crystal; case; functional; remark; result
gaseous WSF2; name: difluorosulfidotungsten; ωB97X-D3(BJ); -; "tungsten–sulfur distance 2.075 angstrom; W–F distance (center to ligand) 1.833 angstrom; angle subtended at W by two F atoms 131 °; angle F-W-S 115 °"
gaseous WSCl2⁻; doublet, anion of: dichlorosulfidotungsten; ωB97X-D3(BJ); a ground state's spin is unsure; "tungsten–sulfur distance 2.119 angstrom; W–Cl distance (center to ligand) 2.302 angstrom; angle subtended at W by two Cl atoms 117 °; angle Cl-W-S 121 °"